Calculated properties

Compound  Space group  Case  Theory  Remark  Result
gas-phase addition Mo((CH3)3CN)2Cl2 + HI → Mo((CH3)3CNH)((CH3)3CN)Cl2I  -  -  r2SCAN-D4//ωB97X-D3(BJ)  not checked against measurements  enthalpy barrier at 298 K with respect to the free reactants on the singlet potential energy surface -9.4 kJ mol⁻¹
RhCl(CO)2 + Al → Rh(CO)2 + AlCl reaction with all species adsorbed on Rh(100)  -  -  harmonic transition-state theory on rev-vdW-DF2  this method missed its lab check on barriers  base-10 logarithm of the per-site forward rate constant in s⁻¹ at 200 °C and unit coverages 10.8; base-10 logarithm of the per-site forward rate constant in s⁻¹ at 300 °C and unit coverages 11.2; base-10 logarithm of the per-site forward rate constant in s⁻¹ at 400 °C and unit coverages 11.4; log₁₀(k_−1/s⁻¹), reverse step, per site with θ = 1 for each reacting adsorbate, T = 300 °C 5.6
Ta2AlC  P63/mmc  K_Al  PBEsol on r2SCAN geometries  not checked against measurements  defect formation energy of dissolved K, chemical potentials fixed by bulk K and bulk Al 5.55 eV
clean copper (110) surface  -  ordered monolayer of the carboxylic acid C9H18O2 (R-COOH → RCOO* + ½ H2, R = octyl), coverage 3.72 molecules nm⁻², 1 per surface cell  rev-vdW-DF2  -  total number of gauche linkages in the tails 0 per cell; average number of molecule–surface bonds 2 per molecule; mean bonding distance between oxygen in the molecule and copper in the surface 1.94 Å
isolated Ru adatom on Ni(111) under 1.5% biaxial compressive strain  -  -  transition-state theory on r2SCAN+rVV10 with RPBE's prefactor  not checked against measurements; only a scale, as the barrier is under 3 kT  site-to-site jump frequency per path along the easiest direction at 25 °C 1.5e+11 s⁻¹; site-to-site jump frequency per path along the easiest direction at 100 °C 2.6e+11 s⁻¹; site-to-site jump frequency per path along the easiest direction at 250 °C 4.6e+11 s⁻¹; site-to-site jump frequency per path along the easiest direction at 400 °C 6.4e+11 s⁻¹
Si  Fd-3m  Pd substituting for Si at the 90° Shockley partial, Burgers vector 1/6⟨112⟩, line along ⟨110⟩, glide plane (111), core structure: glide set, with the double-period reconstruction, one defect per 15.4 Å of line  HSE06 on r2SCAN geometries  the same calculation in r2SCAN missed its lab check  segregation energy to the dislocation for charge state 0, sign chosen so that positive means attraction 1.31 eV; segregation energy to the dislocation for charge state -1, sign chosen so that positive means attraction 1.37 eV
α-Al2O3  R-3c  (Ga_Al–C_O) defect complex, charge +2, atom: C with 2 O at 1.52 to 1.56 Å, 1 Ga at 1.98 Å and 2 Al at 2.05 to 2.13 Å, part of the defect  r2SCAN ΔSCF  such values missed their lab check; less sure, as charge may have moved towards the hole  C 1s core-level binding energy shift relative to substitutional C on the Al site in charge state +1 -4.80 eV; final-state contribution to the C 1s core-level shift relative to C on the Al site in charge state +1 -0.56 eV
aqueous-phase hydrolysis of the Ti-O linkage by water in the Ti(OH)3-OTi(OH)3 cluster representing TiO2  -  model with 2 extra explicit waters, bond hydrolysis in pure water  ωB97M-V/SMD//B3LYP-D4  this method missed its lab check; includes the metal's uptake of water; the metal may hold too few waters; forms with a further bridge, which can be much lower, were left out  reactant complex (RC) electronic energy relative to infinitely separated reactants -65.5 kJ mol⁻¹; ZPE-uncorrected electronic energy of the Ti–O scission saddle point relative to the separated-reactant limit -23.5 kJ mol⁻¹; electronic energy of the exit-channel complex relative to the separated-reactant asymptote -34.4 kJ mol⁻¹
amorphous 1:1:4 indium-gallium-zinc oxide  -  Zn atom (bonded to 4 O; 3.21 Å from the defect) at interstitial H (charge -1; as a hydroxyl; nearest metals Zn at 2.3 Å, Zn at 2.5 Å, Zn at 2.5 Å, Zn at 2.6 Å and Zn at 2.9 Å)  r2SCAN  not checked against measurements; a learned potential made the glass; metals trap two of the electrons, and in HSE06 such forms are almost never as stable as charge +1; includes a lasting rearrangement of the glass; without the cell's charged background, about 0.2 eV higher per unit of positive charge; with the core hole its sign may differ  initial-state zinc 1s core-electron binding energy minus its mean value in the film without defects 0.15 eV; change in the atom's initial-state Zn 1s binding energy on introducing the defect -0.13 eV
gaseous SnFCl  -  name: chlorofluorotin  binary-encounter-Bethe (BEB) theory on G0W0 levels//ωB97X-D3(BJ)  this method missed its lab check  total electron ionization (EI) cross-section maximum 8.36 Å²
amorphous GaZnO_x (Ga/Zn = 2/1)  -  O atom (neighbours Ga at 1.82 Å (which has 4 O), Ga at 1.84 Å (4 O), Zn at 2.05 Å (4 O)), defect-free, melt-quenched sample 4  r2SCAN  not checked against measurements; a learned potential made the glass  initial-state oxygen 1s core-electron binding energy minus its mean value in the film without defects -0.18 eV
Mo  Im-3m  pair of substitutional chlorine atoms on the Mo sublattice, 108-site supercell, r = 4.46 Å, lattice-site spacing 4.46 Å, no neighbours of the host in common  PBEsol on rescaled r2SCAN geometries  the same calculation in r2SCAN missed its lab check on indium's pairs in Cu and Ag; may not be converged with the k-mesh  E_bind (> 0 attractive, < 0 repulsive) 0.028 eV